First-principles data

Compound & Symmetry & System & Functional & Remark & Result \\
\hline
amorphous-phase Ru$_{50}$Ta$_{50}$ & - & melt-and-quench method & DFT (PBEsol) & a learned potential made the glass & density 14.8 g cm⁻³ \\
tetragonal (P42/nmc) ZrO2 with Al on 3.12% of the cation sites and V on 3.12% of the cation sites & - & stress-free, one quasi-random Zr30AlVO64 cell & r2SCAN+rVV10 & - & density 5.955 g cm⁻³; effective polar optical phonon frequency 221 cm^-1 \\
amorphous-phase Ru$_{50}$Mo$_{50}$ & - & melt-and-quench method & DFT (PBEsol) & a learned potential made the glass & density 11.2 g cm⁻³ \\
solid Cr(C10H9)2 (C10H9 has SMILES Cc1ccc2cccc[c-]12) & - & molecular crystal, space group P21/c, 4 formula units per primitive cell & rev-vdW-DF2 & - & density 1.438 g cm⁻³; lattice repeat distance along the unique axis 9.747 angstrom \\
wurtzite ZnO with Li on 16.7% of the cation sites and Ga on 16.7% of the cation sites & - & stress-free, one quasi-random Zn32Li8Ga8O48 cell & r2SCAN+rVV10 & - & density 5.278 g cm⁻³; effective frequency of polar phonons polarised perpendicular to c 391 cm^-1; effective frequency of polar phonons polarized along c 378 cm^-1 \\
iridium & Fm$\bar{3}$m & randomly distributed In_Ir substitutional defects, defect-to-lattice-site ratio 12.0:100 & DFT (PBEsol) & - & density 20.7 g cm⁻³; ΔV/V$_{0}$ vs. the defect-free crystal with equal site count (uncertainty ≥ 0.5 percentage points) 4.2 % \\
CaMgSi$_{2}$O$_{6}$ in the amorphous state & - & 5 cells, 110 atoms per cell & r2SCAN+rVV10 & a learned potential made the glass & density 2.78 g/cm³ \\
amorphous-phase Ru$_{45}$W$_{30}$N$_{25}$ & - & melt-and-quench method & DFT (PBEsol) & a learned potential made the glass & density 13.6 g cm⁻³ \\
wurtzite GaN with Ca on 16.7% of the cation sites and Zr on 16.7% of the cation sites & - & (0001) film at 0% biaxial strain, one quasi-random Ga32Ca8Zr8N48 cell & r2SCAN+rVV10 & - & density 5.302 g cm⁻³; effective frequency of polar phonons polarised perpendicular to c 490 cm^-1; effective frequency of polar phonons polarized along c 420 cm^-1 \\
tetragonal (P42/nmc) Hf0.5Zr0.5O2 with La on 6.25% of the cation sites and Ta on 6.25% of the cation sites & - & clamped to the polar phase's (001) plane at +2% biaxial strain, in its own lowest orientation, one quasi-random Hf14Zr14La2Ta2O64 cell & r2SCAN+rVV10 & the tetragonal cell is distorted, and is tetragonal only on average & density 7.940 g cm⁻³; effective polar optical phonon frequency 323 cm^-1 \\
intermetallic Ni$_{5}$Al$_{3}$ & Cmmm & randomly distributed Al vacancies, 17% Al-site defects, equivalent to 6.2 in every 100 lattice sites, spins initialized ferromagnetically & DFT (PBEsol) & - & density 6.91 g cm⁻³; ΔV/V$_{0}$ vs. the defect-free crystal with equal site count (uncertainty ≥ 0.5 percentage points) -3.8 % \\
solid Ni3(hfac)6 & - & ordered model of a disordered molecular solid, P21/c symmetry, primitive-cell Z = 4 & rev-vdW-DF2 & - & density 2.195 g cm⁻³; lattice repeat distance along the unique axis 15.985 angstrom \\
solid Fe(C14H16) (C14H16 has SMILES CC(CCc1ccc[cH-]1)c1ccc[cH-]1) & - & molecular solid, P21/c, 4 f.u. per primitive cell & rev-vdW-DF2 & - & density 1.496 g cm⁻³; lattice repeat distance along the unique axis 7.582 angstrom; lowest optic mode frequency at the Brillouin-zone centre 35 cm^-1 \\
amorphous-phase Ru$_{50}$W$_{50}$ & - & melt-and-quench method & DFT (PBEsol) & a learned potential made the glass & density 15.9 g cm⁻³ \\